First-principles data

HSE06 on r²SCAN geometries predicts that an O atom (bonded to 1 In, 1 Ga and 2 Zn; 2.76 Å from the defect) at interstitial H (charge -1; as H on metal; nearest metals Zn at 1.8 Å, Ga at 1.8 Å, In at 2.1 Å, In at 2.7 Å and Zn at 3.1 Å) in amorphous InGaZnO$_{4}$ (remark: such values missed their lab check; a learned potential made the glass; usually not the lowest form at this charge) has a ¹⁷O quadrupole coupling constant (C_Q) of -3.24 MHz.
r²SCAN predicts that an O atom (bonded to 3 Ga at 1.91 to 1.93 Å) in amorphous In-Ga oxide (In:Ga = 1:2) (defect-free, quenched sample 2) (remark: such values missed their lab check; a learned potential made the glass) has a ¹⁷O quadrupole coupling constant (C_Q) of 5.68 MHz and an EFG asymmetry parameter η of 0.61.
PBEsol + Boltzmann transport with a constant mean free path gives AlBaGe (space group P-6m2) (cell and coordinates from the r²SCAN meta-GGA) (remark: the same calculation in r2SCAN missed its lab check; the lattice has imaginary phonons at 295 K in one or more functionals; so anisotropic that a polycrystal's value can lie far from the mean) a low-field Hall coefficient R$_{0}$ for H ∥ a at T = 295 K of 1.58 ×10⁻¹⁰ m³/C, an initial slope dρ_H/dB of the ordinary Hall resistivity at 295 K for B ∥ c (negative if electron-like) of -2.95 ×10⁻¹⁰ m³/C and a direction-averaged ordinary low-field Hall coefficient R$_{H}$ at 295 K (negative for electrons) of 0.069 ×10⁻¹⁰ m³/C.
r²SCAN+rVV10 predicts that an unsupported 5-cation-layer slab model of the (0001) surface of α-Ga$_{2}$O$_{3}$ (corundum, R-3c) (indices defined for lattice constants 5.0, 5.0, 13.4 Å, nothing adsorbed) (remark: this method missed its lab check) has a deviation of the cation interplanar spacing d_1,2 from its bulk value (planes indexed from the surface, averaged over the two film surfaces) of -20.9 % and a deviation of the cation interplanar spacing d_2,3 from its bulk value (planes indexed from the surface, averaged over the two film surfaces) of 3.8 %.
r²SCAN + spin-orbit coupling gives La3Tl5 (space group Cmcm) (r2SCAN structure, axes b < a < c) an a-axis ρ₀λ figure of merit in the constant-mean-free-path approximation of 37.3 ×10⁻¹⁶ Ω m², a resistivity–mean free path product for transport along b, constant-λ approximation of 39.3 ×10⁻¹⁶ Ω m², a ρλ along the c axis at constant λ of 41.2 ×10⁻¹⁶ Ω m² and a ρ×λ figure of merit (constant mean free path, from the isotropic average of the conductivity tensor) of 39.2 ×10⁻¹⁶ Ω m².
r²SCAN-D4//PBE0-D3(BJ) gives the gas-phase reaction TiCl3(dmp) → TiCl3 + dmp (dmp: 3-dimethylaminopropyl) (remark: not checked against measurements) a bond dissociation enthalpy at 298 K of 270.2 kJ/mol.
r²SCAN gives the 4H polytype of SiC (P6₃mc) in which arsenic occupies 1.56% of the carbon sites (7.6×10²⁰ dopants per cm³) (periodic array of neutral dopants, site beside 4 Si (hexagonal), at the undoped r2SCAN lattice, site symmetry 3m) (remark: the same calculation in HSE06 missed its lab check; another form is close in energy, and other methods may prefer it) a relative change in optical effective mass due to spin-orbit coupling for the undoped host with rigid bands at the same electron density of 0.0 %.
HISS predicts that V_O near the interface of m-HfO$_{2}$ (001) over amorphous SiO$_{2}$ (0.2 Å into the monoclinic HfO2 from interface 1, at a site bonded to 2 Hf + 1 Si) (remark: one site in one model; shallow levels aren't counted; the defect moves or rebonds away from this site) has a stable charge state (E$_{F}$ at VBM of monoclinic HfO$_{2}$) of 2 e and a thermodynamically stable charge q with E$_{F}$ at E$_{C}$ of monoclinic HfO$_{2}$ of -2 e.
ωB97M-V//ωB97X-D3(BJ) gives the gas-phase reaction SiCl3(CH2CH2CH3) + Si(CH3)(OSiH3)3 → SiCl2(CH3)(CH2CH2CH3) + SiCl(OSiH3)3 (second reactant: a molecular model of a methyl; surface modeled: a low-k organosilicate) (remark: not checked against measurements) an activation enthalpy ΔH‡ at 298 K for the singlet pathway from isolated reactants of 262.8 kJ/mol.
scalar-relativistic LDA predicts that a pair of neutral Se and Zr atoms in vacuum (lowest-lying state found, measured from the free-atom dissociation limit) (remark: not checked against measurements) has an energy relative to the separated atoms at R = 2.2 Å of -6.396 eV.
RPBE//rev-vdW-DF2 predicts that the elementary step AlHCl* + * → AlCl* + H* on Al$_{3}$Ta(110) with Al termination (remark: the top lies below the separated reactants or products) has an intrinsic activation energy of the surface step, from the adsorbed reactant of 0.59 eV.
HSE06 ΔSCF on r²SCAN+rVV10 geometries gives a C atom (bonded to 3 H and O; one of 4 alike) of intact adsorbed Hf(OMe)4 on α-cristobalite SiO$_{2}$ (101) with silanol number α$_{OH}$ = 4.9 nm⁻² (single silanols) (0.61 nm⁻² coverage) (remark: its lab check passed, but had no case like this) an E$_{B}$(C 1s) (adsorbate-free surface E$_{vac}$ = 0, calibrated to one experimental line) of 291.41 eV.
PBE0-D3(BJ)//ωB97X-D3(BJ) predicts that F⁺ fragment ion production via e⁻ + SiF$_{2}$Br$_{2}$ → SiFBr$_{2}$ + F⁺ + 2e⁻ in the gas phase (remark: not checked against measurements) has a thermochemical onset at 0 K of 23.77 eV.
GGA-PBEsol gives a zb-Al$_{0.67}$Sc$_{0.33}$N supercell with Mg substituted at 18.8% of the cation positions and 6.25% of the N positions emptied to compensate (zero pressure, one Al$_{23}$Sc$_{16}$Mg$_{9}$N$_{45}$ SQS) (remark: not checked against measurements) a lattice parameter a of 4.627 Å.
RPBE gives O at the coincidence interface of Ru(0001) with TiN(001) (one solute atom per 1.01 nm², matched at 16:11 surface cells, rotated by 4.3°, TiN strained by 3.1% and -0.2%) (remark: the same calculation in r2SCAN missed its lab check; an idealized interface, with no sites tried inside the TiN) a solute-induced change in the work of separation per solute atom in the Rice-Wang model, solute on the Ru side after fracture (negative = embrittling) of -2.06 eV.
rev-vdW-DF2 gives the dissociation of adsorbed CHNH$_{2}$ into adsorbed CHNH and H on Ru(10-11) (remark: this method missed its lab check) an intrinsic activation energy of the surface step, from the adsorbed reactant of 0.67 eV.
RPBE on r²SCAN geometries gives the (001) stacking fault in titanium disilicide (space group Fddd) (fault vector 1/4[110], cell axes ordered b < a < c) (remark: the same calculation in r2SCAN missed its lab check) a fault energy per unit area of 164 mJ/m².
HSE predicts that magnesium-site boron (BMg) in rutile magnesium fluoride (remark: a further charge may be stable; this method missed its lab check) has a maximum stable charge state, q$_{max}$ of 1 e and a lowest stable charge state of -1 e.
r²SCAN+rVV10 gives one Ne atom in a-ZrO$_{2}$ (guest at the saddle point, in the migration bottleneck of one glass model, centred 1.49 Å from the nearest atom before gas insertion, tightest contact Ne to O 2.19 Å) (remark: a learned potential made the glass; bonds of the glass change) a Bader charge on Ne of -0.07 e, a maximum host-atom displacement of 0.96 Å and a ΔE$_{strain}$ of the amorphous host of 1.47 eV.
HSE06 on r²SCAN geometries predicts that silicon carbide (space group P6$_{3}$mc) (4H, uniaxial tensile stress along [10-11]) (remark: on a coarse k-mesh that may miss the band edges) has a band gap at the r2SCAN maximum stress of 1.12 eV.
scalar-relativistic Hartree-Fock predicts that a pair of neutral Cr and Zr atoms in vacuum (b = 0 trajectory on the lowest electronic state found, as a function of relative translational energy) (remark: not checked against measurements) has an apsis of the collision at 3000 eV of 0.4019 Å.
transition-state theory on optB88-vdW//r²SCAN+rVV10 predicts that the reaction C11H19O2* + H* → Hthd at a full inhibitor layer of 2,2,6,6-tetramethyl-3,5-heptanedione (enol) (bound by Hthd + OH* → C11H19O2* + H2O; 1.8 per nm²) on amorphous Al$_{2}$O$_{3}$ surface with an OH density of 7.2 nm⁻² (in-plane cell area 1.11 nm²) (remark: r2SCAN+rVV10 missed its lab check on layers' densities and losses; one patch of a glass that a learned potential made; the slab has a lower form) has an Arrhenius-form activation energy for release of the gaseous product from the surface at 250 °C of 1.76 eV and a log10(k$_{des}$/s⁻¹) of the gaseous product at 250 °C of 1.5.
ωB97X-D3(BJ) gives gaseous Al(NEtMe)2⁻ (singlet, anion of: bis(ethylmethylamido)aluminium) a stockholder (Hirshfeld) charge on Al of -0.11 e and a Hirshfeld charge on each ethylmethylamido ligand of -0.44 e.
HSE06 ΔSCF gives a Ga atom (bonded to 4 N at 1.94 to 1.97 Å; 4.9 Å from the defect's centre; 5.9 Å into the GaN from the interface at the Ga face (0001) of GaN) at interstitial H (charge -1; 5.2 Å into the GaN from the interface at the Ga face (0001) of GaN) in a stack of GaN capped with SiO$_{2}$ on its polar surfaces (remark: atoms' shifts narrowly missed their lab check; one small model of the interface) a Ga 2p core-level shift relative to the same atom in the defect-free structure of -0.31 eV.
ωB97M-V//ωB97X-D3(BJ) gives the breakup of free NiCl(OH)⁺ into the OH⁺ fragment ion and its neutral partner NiCl (remark: not checked against measurements; an electronic state is unsure) a dissociation energy (T = 0 K) of 5.70 eV.
LAK gives La on Zr's site in a stack of orthorhombic Hf0.5Zr0.5O2 between W(001) electrodes with 6.0 more O per nm² (2.7 Å from the electrode's outer plane at interface 1, at a site bonded to 7 O, 7.5×10¹³ per cm²) (remark: one site in one model; includes a wider rearrangement of the stack; far spins add noise; not checked against measurements) a ΔE$_{form}$ (Fermi level of the electrode, dhcp La and hcp Zr reference phases) of -0.69 eV.
r²SCAN + T-matrix and Boltzmann transport predicts that aluminum-site tungsten (WAl) in aluminum arsenide (defect charge +1, spin moment 2 μ$_{B}$, concentration 1·10²⁰ cm⁻³, neglecting scattering by free electrons and holes) (remark: this method missed its lab check on dopants that give free carriers; the defect's scattering is probably a little low; leaves out scattering by the defect's spin or reorientation) has a mean phonon-defect scattering rate τ⁻¹ at a frequency of 0.5 THz of 0.081 ns⁻¹, a mean phonon-defect scattering rate τ⁻¹ at a frequency of 1 THz of 1.8 ns⁻¹, a mean phonon-defect scattering rate τ⁻¹ at a frequency of 1.5 THz of 22 ns⁻¹, a mean phonon-defect scattering rate τ⁻¹ at a frequency of 2 THz of 180 ns⁻¹, a mean phonon-defect scattering rate τ⁻¹ at a frequency of 3 THz of 62 ns⁻¹ and a mean phonon-defect scattering rate τ⁻¹ at a frequency of 4 THz of 55 ns⁻¹.
r²SCAN on r²SCAN+rVV10 geometries gives an N atom (bonded to 2 C and Sn; one of 2 alike) of intact adsorbed Sn(NMe2)4 on Ir(111) (clean surface) (0.98 nm⁻² coverage) (remark: partly dissociated, with a bond stretched by over 18%; at best metastable, as a reacted form is lower) an atoms-in-molecules (AIM) charge on N in the ground state of -1.25 e, a q$_{Bader}$(N) with the core hole (hole charge included) of -1.18 e and a number of electrons gained by the adsorbate on core-hole formation from Bader analysis, which overestimates the charge transfer of 0.69.
r²SCAN predicts that an O atom (bonded to 2 Ga and 1 Zn; 3.97 Å from the defect) at interstitial H (charge -1; as H on metal; nearest metals Zn at 1.7 Å, Zn at 1.7 Å, Ga at 2.8 Å, Ga at 3.0 Å and Ga at 3.4 Å) in a-InGaZnO (In:Ga:Zn = 1:3:2) (remark: not checked against measurements; a learned potential made the glass; usually not the lowest form at this charge; without the cell's charged background, about 0.2 eV higher per unit of positive charge; with the core hole its sign may differ) has an initial-state O 1s core-level shift (CLS) from the mean O binding energy in the defect-free film of 0.26 eV and an O 1s binding energy shift in the initial-state approximation, relative to the same atom without the defect of 0.11 eV.
ωB97M-V//ωB97X-D3(BJ) gives the reaction CHF$_{2}$Br(g) → CHF$_{2}$(g) + Br(g) (remark: not checked against measurements) a 0 K bond dissociation energy of 2.92 eV.
binary-encounter-Bethe (BEB) theory on Hartree-Fock orbitals with an ωB97M-V threshold gives gaseous YCl3 (name: yttrium trichloride) (remark: not checked against measurements; Hartree-Fock's electronic state may differ from DFT's) a total electron ionization (EI) cross-section maximum of 13.1 Å² and an electron energy at which the ionization cross section peaks of 70 eV.
r²SCAN gives an O atom (bonded to 4 In; 3.50 Å from the defect) at interstitial H (charge -1; as a hydroxyl; nearest metals Zn at 2.4 Å, Ga at 2.5 Å, In at 2.7 Å, In at 2.7 Å and In at 2.7 Å) in a-InGaZnO (In:Ga:Zn = 2:1:3) (remark: such values missed their lab check; a learned potential made the glass; metals trap two of the electrons, and in HSE06 such forms are almost never as stable as charge +1; includes a lasting rearrangement of the glass) a ¹⁷O quadrupole coupling constant (C_Q) of 2.60 MHz and an EFG asymmetry parameter η of 0.82.